Relaxed structures from a DFT study of these cases:
- C on O's site with added H near the interface of amorphous SiO2 on amorphous InGaZnO4
- C on O's site near the interface of amorphous SiO2 on amorphous InGaZnO4

They can include metastable forms and reference structures, such as a clean host or a free molecule. Learned potentials proposed many of the starting structures, and made any amorphous part.

A periodic cell (CGa20HIn20O149Si35Zn20, charge +3), relaxed in r2SCAN:
246
Lattice="11 0 0 0 11 0 0 0 26.3236" pbc="T T T"
Si 9.351 10.087 0.129
O 7.68 10.033 0.264
O 6.681 1.849 0.365
Zn 0.505 5.701 0.442
O 4.623 10.242 0.361
O 1.6 7.388 0.544
O 9.877 0.557 0.619
Zn 8.719 2.148 0.57
O 4.578 3.673 0.587
Ga 6.236 0.13 0.743
O 1.932 2.419 0.671
O 1.87 10.307 0.768
In 5.413 5.755 0.891
O 9.607 5.955 0.915
O 6.701 7.432 1.143
O 10.056 9.013 1.133
In 0.798 0.875 1.604
Zn 2.869 3.718 1.909
In 8.724 7.486 1.852
Ga 0.93 8.662 1.877
O 9.044 3.262 2.086
O 1.064 4.749 2.153
O 4.324 5.507 2.639
Zn 4.615 9.479 2.64
O 6.14 10.953 2.579
Ga 10.638 3.705 2.828
O 2.623 8.553 2.823
O 6.091 3.039 3.056
O 10.877 7.511 3.112
O 0.404 2.073 3.249
O 0.607 10.277 3.177
O 3.612 10.975 3.337
Zn 7.913 2.676 3.502
O 8.195 8.617 3.534
In 4.897 1.502 3.64
O 3.253 2.849 3.588
Zn 3.565 7.037 3.586
Zn 7.701 10.452 3.589
Ga 5.552 4.65 3.748
Zn 0.784 5.94 3.807
O 7.089 5.705 3.88
Ga 2.257 10.028 4.071
O 8.65 0.975 4.175
O 5.042 8.256 4.184
O 10.268 4.657 4.437
Zn 6.777 7.535 4.535
In 10.724 0.654 4.686
In 9.88 8.262 4.82
O 2.375 6.212 4.904
Ga 2.654 2.233 5.205
O 1.803 0.587 5.399
O 4.861 4.67 5.444
O 7.376 3.22 5.499
O 6.634 10.183 5.511
In 8.25 5.156 5.566
O 2.595 9.063 5.644
O 4.451 1.828 5.819
O 8.271 7.29 5.949
O 10.187 9.97 5.897
Zn 10.972 3.834 6.128
O 0.107 7.068 6.106
Zn 4.712 8.855 6.062
O 1.93 3.621 6.223
Ga 3.197 5.024 6.205
O 10.38 1.995 6.3
In 8.314 1.56 6.384
Ga 1.878 7.527 6.396
C 7.211 10.685 6.488
Ga 5.685 3.485 6.689
O 5.888 7.608 7.054
O 9.565 4.835 7.217
In 2.12 10.537 7.283
O 3.063 6.476 7.381
O 4.279 10.128 7.507
H 6.932 10.238 7.473
O 6.229 1.841 7.635
O 6.773 4.837 7.575
Ga 4.609 0.954 7.652
Ga 10.242 6.529 7.662
O 4.098 4.093 7.818
Ga 7.51 8.003 7.768
Zn 10.474 9.466 7.77
O 2.878 1.396 8.14
O 1.436 8.601 8.057
Zn 5.12 6.192 8.226
Zn 10.644 1.736 8.344
O 9.296 7.999 8.312
O 8.699 2.201 8.417
O 0.43 10.995 8.46
Ga 2.635 3.172 8.57
Ga 8.04 3.973 8.649
O 0.784 3.25 8.913
O 0.514 6.043 8.865
O 7.021 9.028 9.311
Ga 6.874 1.405 9.427
In 2.277 7.064 9.438
O 4.372 7.564 9.524
O 5.122 0.616 9.629
In 4.911 9.514 9.705
Ga 10.845 4.589 9.791
O 9.006 4.974 9.876
O 6.862 3.193 9.961
Zn 1.014 9.779 10.167
O 3.394 3.07 10.344
Zn 5.184 3.894 10.647
O 6.127 5.753 10.599
O 3.263 5.683 10.703
O 2.938 10.108 10.653
O 7.738 0.578 10.796
O 10.3 10.352 10.784
In 8.392 9.485 10.886
In 3.206 1.104 10.975
O 1.386 8.071 11.14
Ga 7.896 5.759 11.247
O 9.809 2.542 11.382
O 0.518 4.957 11.443
Ga 4.698 6.684 11.367
Zn 2.352 4.24 11.571
O 8.83 7.294 11.614
Ga 10.592 0.903 11.79
O 1.314 1.577 11.897
In 7.806 2.494 11.897
O 4.817 8.483 12.021
O 5.682 2.477 12.182
In 0.258 6.886 12.448
O 7.691 4.524 12.608
Zn 10.468 3.875 12.688
In 2.764 8.918 12.788
O 7.607 9.466 12.83
O 3.619 1.117 13.051
O 4.602 5.639 13.1
O 9.946 0.063 13.36
O 2.25 6.848 13.426
Si 5.135 1.552 13.466
O 2.453 4.139 13.494
Ga 5.802 9.192 13.532
O 5.963 0.156 13.586
Zn 8.524 7.853 13.552
O 10.406 8.404 13.631
O 10.171 5.561 13.67
O 1.384 10.165 13.713
Zn 7.943 0.129 13.848
Si 3.151 5.571 13.937
In 1.888 2.013 13.975
O 8.223 2.054 14.036
In 6.094 4.282 14.013
O 10.846 2.67 14.131
Si 10.846 9.895 14.105
O 6.684 7.745 14.416
O 4.126 9.204 14.502
O 5.22 2.568 14.687
Si 9.473 2.538 15.002
Si 9.761 5.47 15.241
O 9.075 4.029 15.517
O 3.467 5.626 15.509
O 8.693 6.686 15.5
O 6.406 5.35 15.65
Si 7.043 6.792 15.703
O 10.359 10.026 15.657
O 2.174 2.033 15.933
O 0.086 5.644 16.12
Si 4.074 9.68 16.087
O 9.738 1.536 16.226
O 5.415 10.564 16.265
O 2.76 10.524 16.454
O 7.91 10.753 16.456
Si 9.52 10.986 16.655
O 4.438 3.712 17.044
Si 3.629 5.09 17.04
Si 2.492 1.006 17.109
O 6.657 7.501 17.088
O 4.199 8.447 17.108
Si 6.524 0.154 17.266
O 6.328 1.755 17.41
O 2.127 4.925 17.642
Si 0.612 5.486 17.637
Si 5.249 7.507 17.908
O 3.802 1.397 17.999
Si 4.979 2.506 17.951
O 4.496 6.089 17.98
O 1.26 0.948 18.147
O 9.955 10.723 18.172
O 0.577 6.974 18.277
O 10.604 4.518 18.459
O 6.461 10.498 18.748
Si 10.944 0.703 19.02
O 10.071 2.045 19.259
O 5.345 3.092 19.423
O 5.699 8.058 19.369
O 2.595 8.055 19.638
Si 10.341 3.554 19.731
Si 1.123 7.375 19.732
Si 5.837 9.587 19.931
O 4.309 9.95 20.348
O 0.35 0.053 20.431
O 3.121 4.121 20.39
O 0.139 8.427 20.468
O 9.093 4.094 20.646
O 1.242 6.037 20.624
O 0.656 3.495 20.663
Si 4.686 3.875 20.655
O 5.325 5.351 20.911
Si 3.317 8.794 20.892
Si 1.748 4.583 21.078
Si 0.611 9.737 21.308
O 6.668 9.72 21.311
O 2.161 9.537 21.745
O 4.05 7.64 21.791
O 4.863 3.005 22.012
Si 5.021 6.39 22.11
Si 8.777 3.944 22.219
O 7.452 3.078 22.507
O 6.462 6.978 22.534
O 1.913 4.656 22.685
O 10.796 9.874 22.68
O 6.018 0.836 22.83
Si 6.705 10.377 22.805
O 10.09 3.33 22.94
O 8.9 8.066 22.904
Si 6.032 2.433 22.955
O 8.568 5.396 22.996
O 8.285 10.633 23.105
Si 7.888 6.864 23.233
O 4.367 5.522 23.356
Si 9.42 9.534 23.389
Si 2.916 4.989 23.882
O 6.052 9.473 23.977
O 5.694 2.848 24.498
Si 10.538 3.308 24.489
O 0.706 2.202 24.709
O 2.931 3.615 24.785
O 2.353 6.251 24.762
O 7.652 6.875 24.86
O 9.724 9.582 24.984
O 10.891 4.782 25.116
O 2.868 9.021 25.125
O 2.979 0.839 25.209
O 9.111 3.034 25.272
Si 2.192 2.29 25.377
In 8.706 5.151 25.59
In 6.252 8.354 25.622
Si 2.784 7.493 25.711
Si 3.081 10.397 25.984
Si 5.87 3.165 26.06
O 4.355 7.222 26.151
O 6.837 4.484 26.281

A periodic cell (CGa20HIn20O149Si35Zn20, net moment 1 μB), relaxed in r2SCAN:
246
Lattice="11 0 0 0 11 0 0 0 26.3236" pbc="T T T"
O 4.749 10.294 0.036
Si 9.314 10.077 0.095
O 7.622 9.965 0.164
O 9.765 0.551 0.412
O 6.719 1.888 0.396
O 1.543 7.475 0.512
Zn 8.839 2.144 0.59
O 4.638 3.743 0.565
Zn 0.441 5.785 0.579
Ga 6.275 0.151 0.72
O 2.158 2.5 0.723
O 2.096 10.426 0.806
In 5.397 5.793 0.925
O 9.536 6.036 0.976
O 6.626 7.472 1.144
O 9.997 9.043 1.173
In 8.617 7.579 1.884
Ga 0.92 8.719 1.9
Zn 2.994 3.871 1.974
In 1.891 1 2.195
O 9.041 3.244 2.156
O 1.06 4.727 2.178
O 6.055 10.774 2.479
O 4.296 5.392 2.673
Zn 4.637 9.367 2.726
Ga 10.686 3.603 2.846
O 2.715 8.45 2.83
O 10.964 7.471 3.074
O 0.732 10.237 3.146
O 5.993 2.828 3.158
O 0.433 2.003 3.312
O 3.507 10.928 3.309
O 3.129 2.537 3.449
Zn 7.854 2.474 3.432
Zn 3.666 6.979 3.737
O 8.15 8.545 3.659
Ga 5.549 4.496 3.781
O 7.013 5.61 3.886
Zn 0.809 5.902 3.88
Zn 7.406 10.292 3.865
In 5.027 1.196 4.011
Ga 2.255 9.839 4.147
O 8.564 0.832 4.193
O 5.135 8.19 4.263
O 10.363 4.536 4.471
In 10.643 0.595 4.666
In 9.941 8.154 4.77
O 2.42 6.13 4.933
Zn 6.827 7.383 4.867
Ga 2.559 2.211 5.183
O 6.124 10.85 5.25
O 1.752 0.554 5.399
In 8.401 4.927 5.353
O 4.774 4.578 5.451
O 7.291 3.142 5.571
O 2.662 9.012 5.704
O 8.575 6.944 5.83
O 10.531 9.813 5.774
O 4.258 1.881 5.922
Zn 5.056 9.29 5.991
O 0.189 6.976 6.077
In 7.968 1.264 6.336
O 10.159 1.899 6.28
O 1.881 3.57 6.282
Zn 10.898 3.677 6.284
Ga 3.176 4.989 6.305
Ga 1.9 7.509 6.461
Ga 5.65 3.522 6.745
O 6.215 7.899 6.96
O 9.46 4.74 7.255
In 2.043 10.493 7.261
O 3.054 6.435 7.427
Ga 10.051 6.531 7.501
O 6.127 1.873 7.638
O 4.252 10.142 7.587
C 8.226 10.547 7.578
Ga 4.527 0.969 7.668
O 6.599 4.92 7.663
Zn 10.297 9.521 7.685
O 3.998 3.937 7.907
Ga 7.568 8.749 7.887
O 1.454 8.607 8.111
O 2.768 1.274 8.222
Zn 10.38 1.648 8.29
O 9.261 7.982 8.325
Zn 5.628 6.61 8.367
O 0.331 10.973 8.449
O 8.525 2.279 8.499
Ga 2.404 3.046 8.464
H 8.622 10.896 8.547
Ga 7.97 4.054 8.608
O 0.425 6.058 8.742
O 0.572 3.206 8.792
Ga 6.827 1.51 9.42
In 2.262 6.983 9.379
O 4.32 7.65 9.499
O 6.862 8.985 9.632
O 5.053 0.707 9.7
Ga 10.779 4.63 9.686
In 4.805 9.611 9.759
O 6.628 3.327 9.948
Zn 4.848 4.144 9.851
O 8.949 4.96 9.91
Zn 0.941 9.715 10.036
O 3.153 3.056 10.258
O 6.232 6.077 10.428
O 3.441 5.586 10.58
O 2.845 10.129 10.734
O 10.287 10.359 10.842
O 7.67 0.699 10.856
In 8.349 9.608 10.934
In 3.153 1.139 10.96
O 1.361 8.026 11.07
Ga 7.898 5.861 11.206
O 0.52 4.987 11.342
Ga 4.742 6.745 11.319
O 9.757 2.562 11.425
Zn 2.353 4.28 11.53
O 8.931 7.318 11.668
Ga 10.552 0.93 11.807
In 7.726 2.675 11.821
O 1.263 1.607 11.943
O 4.753 8.517 12.042
In 0.121 6.927 12.339
O 5.699 2.516 12.354
Zn 10.553 3.867 12.636
O 7.596 4.666 12.584
In 2.685 8.949 12.724
O 7.566 9.486 12.86
O 3.59 1.115 13.047
O 4.545 5.733 13.076
O 9.911 0.085 13.392
O 2.168 6.884 13.384
Si 5.09 1.546 13.538
O 2.429 4.182 13.462
Ga 5.741 9.207 13.537
Zn 8.494 7.893 13.568
O 5.912 0.143 13.662
Zn 7.893 0.226 13.722
O 10.213 5.531 13.65
O 10.389 8.416 13.676
O 1.353 10.186 13.743
In 5.936 4.234 13.889
Si 3.092 5.637 13.895
In 1.881 2.032 13.971
O 8.197 2.12 14.011
O 10.84 2.701 14.149
Si 10.815 9.913 14.124
O 6.61 7.75 14.399
O 4.056 9.221 14.508
O 5.072 2.547 14.78
Si 9.445 2.564 14.977
Si 9.736 5.473 15.194
O 8.629 6.667 15.416
O 9.069 4.045 15.535
O 6.34 5.296 15.54
O 3.398 5.66 15.485
Si 6.972 6.734 15.625
O 10.345 10.049 15.687
O 2.093 2.029 15.951
O 0.017 5.704 16.135
Si 4.028 9.696 16.076
O 9.692 1.563 16.218
O 5.359 10.591 16.274
O 2.717 10.527 16.495
O 7.875 10.767 16.465
Si 9.48 0.018 16.644
Si 3.569 5.122 17.01
O 6.62 7.412 17.046
Si 2.449 1.016 17.123
O 4.379 3.748 17.059
O 4.186 8.464 17.096
Si 6.489 0.187 17.238
O 6.295 1.787 17.382
O 2.071 4.944 17.625
Si 0.559 5.515 17.632
Si 4.946 2.531 17.926
Si 5.228 7.507 17.875
O 3.769 1.422 17.994
O 4.424 6.117 17.97
O 1.244 0.955 18.2
O 9.909 10.763 18.172
O 0.552 7.001 18.285
O 10.568 4.551 18.484
O 6.44 10.539 18.724
Si 10.903 0.716 19.036
O 10.05 2.071 19.285
O 5.705 8.082 19.323
O 5.345 3.089 19.404
O 2.587 8.111 19.607
Si 1.142 7.384 19.724
Si 10.323 3.581 19.755
Si 5.846 9.608 19.898
O 4.324 9.971 20.34
O 0.27 0.035 20.446
O 3.108 3.999 20.418
O 0.15 8.398 20.499
O 1.335 6.029 20.574
O 0.64 3.516 20.677
Si 4.691 3.846 20.655
O 9.099 4.123 20.695
O 5.244 5.361 20.855
Si 3.316 8.829 20.872
Si 1.767 4.569 21.085
O 6.714 9.768 21.244
Si 0.592 9.73 21.325
O 2.161 9.583 21.716
O 4.037 7.661 21.752
O 4.951 3.007 22.013
Si 5.003 6.402 22.068
Si 8.812 3.96 22.279
O 6.472 6.95 22.413
O 7.529 3.021 22.528
O 1.922 4.698 22.683
O 10.802 9.83 22.709
O 8.889 8.03 22.843
Si 6.73 10.353 22.774
O 6.053 0.822 22.86
Si 6.094 2.421 22.987
O 10.151 3.415 22.999
O 8.526 5.399 23.036
O 8.308 10.594 23.108
Si 7.84 6.876 23.226
O 4.369 5.557 23.329
Si 9.418 9.469 23.41
O 6.06 9.35 23.826
Si 2.917 5.05 23.89
O 5.762 2.876 24.511
Si 10.563 3.428 24.572
O 2.35 6.337 24.712
O 0.733 2.343 24.817
O 2.965 3.689 24.786
O 7.56 6.922 24.833
O 9.695 9.407 24.991
O 2.982 0.914 25.12
O 2.824 9.075 25.07
O 10.897 4.919 25.167
O 9.125 3.159 25.317
Si 2.242 2.361 25.428
In 8.695 5.257 25.623
In 6.163 8.452 25.634
Si 2.742 7.564 25.701
Si 3.145 10.466 25.89
Si 5.94 3.204 26.084
O 4.295 7.266 26.179
O 6.869 4.544 26.306

A periodic cell (CGa20HIn20O149Si35Zn20, charge +1), relaxed in r2SCAN:
246
Lattice="11 0 0 0 11 0 0 0 26.3236" pbc="T T T"
O 6.867 4.504 0
O 4.676 10.25 0.121
O 7.589 9.925 0.211
Si 9.287 10.022 0.151
O 6.694 1.853 0.398
O 9.739 0.488 0.503
Zn 8.834 2.101 0.548
O 4.624 3.721 0.562
Zn 0.394 5.671 0.557
O 1.482 7.375 0.564
Ga 6.234 0.12 0.721
O 2.135 2.558 0.687
In 5.378 5.761 0.91
O 9.495 5.985 0.909
O 2.023 10.449 0.888
O 6.604 7.426 1.158
O 9.955 8.971 1.237
In 8.576 7.447 1.943
Zn 2.986 3.894 1.961
Ga 0.744 8.495 1.991
In 1.949 1.081 2.15
O 9.04 3.217 2.121
O 1.037 4.659 2.199
O 5.969 10.799 2.492
O 4.265 5.374 2.676
Zn 4.566 9.375 2.724
Ga 10.681 3.508 2.841
O 2.491 8.404 2.886
O 10.74 7.248 3.072
O 5.946 2.819 3.163
O 0.389 1.854 3.254
Zn 7.802 2.433 3.322
O 3.372 10.879 3.333
O 3.079 2.515 3.456
Zn 3.589 6.954 3.705
O 8.088 8.527 3.682
O 0.342 9.818 3.66
Ga 5.537 4.495 3.782
Zn 7.344 10.28 3.848
O 7.004 5.616 3.877
Zn 0.75 5.815 3.906
In 4.963 1.177 4.001
O 8.505 0.832 4.127
O 5.059 8.16 4.196
Ga 2.134 9.791 4.193
O 10.371 4.421 4.491
In 10.54 0.578 4.708
In 9.926 8.277 4.743
Zn 6.796 7.375 4.869
O 2.361 6.1 4.953
Ga 2.496 2.141 5.198
O 6.048 10.826 5.229
In 8.414 4.895 5.303
O 1.64 0.493 5.442
O 4.762 4.553 5.449
O 7.254 3.156 5.58
O 2.727 9.013 5.732
O 8.646 6.904 5.824
O 4.185 1.803 5.908
Zn 4.994 9.271 5.962
O 0.184 7.232 6.097
O 9.819 9.935 6.124
In 7.875 1.256 6.307
O 10.129 1.867 6.305
O 1.867 3.534 6.278
Ga 3.17 4.939 6.313
Zn 10.895 3.618 6.35
Ga 1.967 7.475 6.441
Ga 5.679 3.558 6.761
O 6.23 7.896 6.878
C 8.639 10.329 6.946
O 9.447 4.694 7.23
In 2.119 10.484 7.314
O 3.095 6.399 7.425
Ga 9.999 6.503 7.404
O 6.13 1.861 7.623
O 4.287 10.154 7.615
Ga 4.523 0.989 7.665
O 6.617 4.931 7.682
Ga 7.657 8.79 7.686
O 4 3.891 7.891
H 9.064 10.687 7.907
Zn 10.621 9.161 8.012
O 1.544 8.571 8.1
O 2.773 1.269 8.245
Zn 10.373 1.556 8.305
Zn 5.698 6.654 8.367
O 9.228 7.898 8.366
O 8.497 2.189 8.485
Ga 2.388 3.03 8.48
O 0.382 10.891 8.473
Ga 7.993 4.017 8.598
O 0.448 6.044 8.634
O 0.547 3.179 8.764
In 2.299 6.969 9.38
O 6.964 9.319 9.372
Ga 6.816 1.522 9.462
O 4.364 7.69 9.482
Ga 10.807 4.653 9.647
O 5.054 0.752 9.724
Zn 4.845 4.141 9.822
In 4.853 9.645 9.755
O 6.633 3.354 9.932
O 8.976 4.937 9.887
Zn 1.027 9.841 10.222
O 3.144 3.079 10.255
O 6.324 6.22 10.391
O 3.522 5.596 10.559
O 2.905 10.175 10.795
O 10.31 10.444 10.85
O 7.687 0.753 10.897
In 8.372 9.673 10.872
In 3.222 1.188 11.03
O 1.403 8.049 11.043
Ga 7.965 5.905 11.17
O 0.563 5.039 11.295
Ga 4.806 6.776 11.313
O 9.792 2.616 11.418
Zn 2.389 4.325 11.532
O 8.992 7.367 11.623
In 7.758 2.732 11.832
Ga 10.581 1 11.852
O 1.307 1.638 11.97
O 4.814 8.555 12.024
O 5.718 2.55 12.349
In 0.157 6.971 12.331
Zn 10.6 3.921 12.622
O 7.612 4.727 12.553
In 2.751 8.969 12.768
O 7.588 9.517 12.786
O 3.631 1.16 13.107
O 4.584 5.776 13.064
O 9.942 0.119 13.406
O 2.209 6.918 13.371
O 2.466 4.223 13.455
Zn 8.524 7.937 13.529
Ga 5.789 9.252 13.534
Si 5.144 1.591 13.563
O 10.246 5.573 13.632
O 5.962 0.182 13.671
Zn 7.934 0.259 13.673
O 10.411 8.45 13.663
O 1.38 10.2 13.733
In 5.985 4.289 13.898
Si 3.135 5.674 13.895
In 1.913 2.085 14.007
O 8.23 2.16 13.984
O 10.867 2.736 14.129
Si 10.845 9.938 14.133
O 6.677 7.818 14.397
O 4.105 9.253 14.508
O 5.152 2.6 14.796
Si 9.473 2.598 14.964
Si 9.773 5.512 15.183
O 8.674 6.708 15.413
O 9.096 4.082 15.509
O 6.372 5.367 15.536
O 3.438 5.687 15.48
Si 7.022 6.797 15.632
O 10.37 10.07 15.69
O 2.092 2.067 15.986
O 0.058 5.727 16.118
Si 4.061 9.732 16.084
O 9.715 1.587 16.196
O 5.391 10.623 16.284
O 2.745 10.565 16.477
O 7.901 10.791 16.488
Si 9.504 0.045 16.648
Si 3.601 5.153 17.013
O 6.654 7.474 17.046
Si 2.47 1.04 17.143
O 4.402 3.774 17.064
O 4.206 8.492 17.094
Si 6.517 0.213 17.262
O 6.324 1.814 17.398
O 2.1 4.993 17.622
Si 0.583 5.551 17.627
Si 4.971 2.557 17.934
Si 5.257 7.544 17.876
O 3.798 1.444 17.997
O 4.466 6.146 17.962
O 1.282 0.954 18.237
O 9.941 10.789 18.17
O 0.556 7.037 18.278
O 10.586 4.58 18.467
O 6.451 10.568 18.75
Si 10.922 0.736 19.053
O 10.07 2.098 19.267
O 5.716 8.111 19.331
O 5.359 3.112 19.415
O 2.581 8.16 19.607
Si 10.325 3.611 19.736
Si 1.142 7.42 19.72
Si 5.853 9.631 19.92
O 3.101 4.005 20.406
O 4.33 9.997 20.361
O 0.248 0.059 20.476
O 0.144 8.42 20.511
O 1.351 6.059 20.556
O 0.63 3.553 20.675
Si 4.681 3.858 20.658
O 9.088 4.143 20.669
O 5.223 5.375 20.866
Si 3.307 8.863 20.881
Si 1.767 4.597 21.07
Si 0.577 9.748 21.348
O 6.714 9.766 21.277
O 2.15 9.61 21.732
O 4.02 7.682 21.757
O 4.928 3.015 22.018
Si 4.986 6.425 22.069
Si 8.794 3.956 22.248
O 6.462 6.972 22.397
O 7.51 3.022 22.499
O 1.92 4.729 22.668
O 10.784 9.831 22.737
Si 6.712 10.349 22.807
O 6.042 0.822 22.866
O 8.886 8.018 22.881
Si 6.08 2.421 22.975
O 10.129 3.393 22.964
O 8.506 5.385 23.04
Si 7.818 6.87 23.221
O 8.285 10.574 23.177
O 4.364 5.586 23.345
Si 9.41 9.457 23.452
Si 2.914 5.049 23.882
O 6.014 9.368 23.87
O 5.763 2.872 24.506
Si 10.545 3.38 24.532
O 2.967 3.66 24.74
O 0.724 2.302 24.781
O 2.333 6.302 24.752
O 7.507 6.89 24.825
O 9.685 9.378 25.041
O 10.881 4.863 25.138
O 2.954 0.882 25.168
O 2.726 9.049 25.167
O 9.108 3.1 25.277
Si 2.229 2.353 25.394
In 8.665 5.211 25.556
In 6.146 8.414 25.647
Si 2.686 7.521 25.759
Si 3.075 10.442 25.961
Si 5.929 3.177 26.08
O 4.246 7.257 26.241

A periodic cell (CGa20HIn20O149Si35Zn20, charge -1), relaxed in r2SCAN:
246
Lattice="11 0 0 0 11 0 0 0 26.3236" pbc="T T T"
O 4.756 10.314 0.026
O 7.612 9.976 0.149
Si 9.304 10.09 0.083
O 9.739 0.572 0.379
O 6.708 1.9 0.4
O 1.551 7.494 0.507
Zn 8.827 2.163 0.644
O 4.629 3.764 0.566
Zn 0.449 5.806 0.572
Ga 6.275 0.163 0.735
O 2.171 2.51 0.718
O 2.106 10.442 0.803
In 5.402 5.805 0.946
O 9.546 6.056 0.975
O 6.646 7.471 1.135
O 9.996 9.065 1.158
In 8.634 7.596 1.897
Ga 0.944 8.744 1.904
Zn 2.994 3.891 1.989
In 1.918 1.021 2.201
O 9.014 3.283 2.185
O 1.068 4.752 2.159
O 6.074 10.778 2.49
O 4.307 5.407 2.688
Ga 10.68 3.644 2.839
O 2.727 8.474 2.837
Zn 4.66 9.385 2.769
O 10.969 7.498 3.06
O 0.746 10.258 3.138
O 0.403 2.017 3.234
O 5.984 2.847 3.174
O 3.529 10.947 3.318
O 3.105 2.548 3.443
Zn 7.858 2.547 3.53
O 8.154 8.568 3.652
Ga 5.573 4.522 3.801
Zn 3.671 7.001 3.754
O 7.028 5.644 3.905
Zn 0.828 5.937 3.874
Zn 7.438 10.322 3.888
In 5.053 1.206 4.054
O 8.554 0.874 4.236
Ga 2.261 9.875 4.159
O 5.143 8.195 4.283
O 10.39 4.591 4.454
In 10.643 0.657 4.633
In 9.957 8.194 4.762
O 2.424 6.148 4.928
Zn 6.848 7.42 4.903
Ga 2.564 2.218 5.19
O 6.148 10.839 5.266
O 1.737 0.564 5.387
In 8.437 4.972 5.386
O 4.793 4.595 5.468
O 7.363 3.183 5.551
O 2.66 9.042 5.712
O 10.392 9.907 5.731
O 8.6 6.985 5.827
O 4.228 1.842 5.922
Zn 5.065 9.311 6.008
O 0.199 7.076 6.099
O 10.215 1.971 6.242
O 1.905 3.596 6.259
Zn 10.935 3.766 6.291
Ga 3.177 5.013 6.298
In 8.031 1.293 6.419
Ga 1.901 7.569 6.521
Ga 5.683 3.596 6.784
O 6.25 7.964 6.982
O 9.533 4.832 7.265
In 2.095 10.541 7.279
O 3.008 6.429 7.436
Ga 10.021 6.665 7.512
O 6.142 1.985 7.592
Zn 10.068 9.825 7.62
O 4.274 10.172 7.589
Ga 4.607 0.994 7.711
O 6.67 4.968 7.681
O 4.044 4.002 7.93
Ga 7.49 8.917 7.983
C 7.962 10.802 7.993
O 1.585 8.661 8.18
O 2.836 1.315 8.288
Zn 10.523 1.759 8.253
O 9.234 8.158 8.273
O 0.371 0.039 8.389
Zn 5.707 6.633 8.402
O 8.695 2.349 8.48
Ga 2.501 3.103 8.517
Ga 7.982 4.024 8.642
H 8.825 10.914 8.684
O 0.674 3.318 8.792
O 0.362 6.206 8.8
Ga 7.063 1.187 9.302
In 2.277 6.989 9.406
O 4.356 7.607 9.497
O 5.15 0.649 9.694
Ga 10.775 4.707 9.655
O 6.831 8.754 9.756
In 4.822 9.573 9.783
O 6.721 3.15 9.887
Zn 4.987 4.056 9.926
O 8.938 4.986 9.917
Zn 0.957 9.66 9.951
O 3.261 3.071 10.305
O 6.16 5.889 10.473
O 3.347 5.621 10.637
O 2.872 10.106 10.72
O 10.304 10.302 10.745
In 3.188 1.116 10.908
In 8.411 9.441 10.917
O 7.747 0.608 11.035
O 1.367 8.034 11.11
Ga 7.875 5.836 11.223
O 0.508 4.971 11.335
Ga 4.705 6.697 11.335
O 9.76 2.551 11.366
Zn 2.34 4.25 11.543
Ga 10.534 0.897 11.689
In 7.71 2.676 11.734
O 8.926 7.28 11.676
O 1.258 1.567 11.858
O 4.73 8.457 12.061
O 5.68 2.526 12.342
In 0.151 6.888 12.351
Zn 10.532 3.831 12.602
O 7.608 4.638 12.598
In 2.671 8.942 12.716
O 7.546 9.385 12.829
O 3.576 1.105 13.014
O 4.535 5.676 13.098
O 9.913 0.059 13.287
Zn 7.864 0.254 13.31
O 2.163 6.857 13.409
Si 5.08 1.52 13.508
O 2.399 4.146 13.477
Ga 5.739 9.174 13.529
O 5.891 0.107 13.575
O 10.212 5.497 13.644
Zn 8.499 7.862 13.604
O 10.395 8.401 13.647
O 1.347 10.199 13.748
In 1.834 1.95 13.912
O 8.171 2.084 13.94
In 5.946 4.181 13.893
Si 3.076 5.595 13.902
O 10.815 2.656 14.118
Si 10.794 9.914 14.072
O 6.587 7.733 14.445
O 4.043 9.214 14.504
O 5.088 2.485 14.78
Si 9.402 2.511 14.918
Si 9.717 5.417 15.175
O 8.618 6.622 15.407
O 9.033 3.994 15.492
O 6.326 5.258 15.547
O 3.372 5.641 15.498
Si 6.959 6.694 15.638
O 10.295 10.04 15.626
O 2.106 1.981 15.894
O 10.988 5.635 16.136
Si 4.025 9.684 16.068
O 9.635 1.534 16.183
O 5.338 10.606 16.257
O 2.704 10.487 16.52
O 7.854 10.704 16.547
Si 9.448 10.99 16.615
Si 3.551 5.104 17.014
Si 2.449 1.001 17.091
O 4.374 3.739 17.059
O 6.631 7.341 17.084
O 4.215 8.45 17.084
Si 6.465 0.175 17.243
O 6.297 1.78 17.39
O 2.054 4.912 17.637
Si 0.538 5.468 17.629
Si 4.94 2.515 17.916
Si 5.226 7.479 17.881
O 3.764 1.409 17.971
O 4.392 6.105 17.983
O 9.95 10.735 18.127
O 1.246 0.996 18.176
O 0.517 6.961 18.272
O 10.556 4.507 18.496
O 6.359 10.543 18.736
Si 10.915 0.696 19.002
O 10.04 2.03 19.296
O 5.681 8.067 19.334
O 5.319 3.065 19.406
O 2.546 8.077 19.601
Si 1.099 7.353 19.711
Si 10.313 3.539 19.766
Si 5.796 9.597 19.902
O 0.304 0.001 20.401
O 3.094 4.005 20.427
O 4.271 9.941 20.351
O 0.106 8.371 20.484
O 1.284 6.004 20.571
O 0.63 3.483 20.694
Si 4.676 3.829 20.654
O 9.086 4.082 20.7
O 5.252 5.335 20.854
Si 3.277 8.785 20.87
Si 1.744 4.556 21.092
O 6.668 9.768 21.247
Si 0.565 9.702 21.303
O 4.01 7.618 21.739
O 2.121 9.517 21.729
O 4.929 2.991 22.015
Si 4.997 6.38 22.062
Si 8.794 3.943 22.285
O 6.459 6.947 22.407
O 7.508 3.01 22.538
O 1.906 4.707 22.686
O 10.758 9.845 22.673
O 8.871 8.028 22.832
Si 6.694 10.346 22.778
O 6.02 0.816 22.88
Si 6.069 2.415 22.999
O 10.127 3.401 23.017
O 8.512 5.395 23.012
O 8.273 10.59 23.102
Si 7.828 6.869 23.218
O 4.367 5.539 23.324
Si 9.39 9.471 23.398
O 6.033 9.333 23.824
Si 2.91 5.053 23.89
O 5.743 2.883 24.517
Si 10.552 3.433 24.588
O 2.358 6.349 24.709
O 0.728 2.352 24.822
O 2.96 3.692 24.779
O 7.557 6.918 24.824
O 9.684 9.417 24.975
O 2.978 0.92 25.107
O 2.834 9.085 25.066
O 10.893 4.932 25.159
Si 2.239 2.366 25.428
O 9.125 3.171 25.351
In 8.691 5.267 25.642
In 6.165 8.459 25.643
Si 2.751 7.575 25.701
Si 3.152 10.477 25.887
Si 5.929 3.215 26.092
O 4.301 7.272 26.18
O 6.861 4.554 26.304
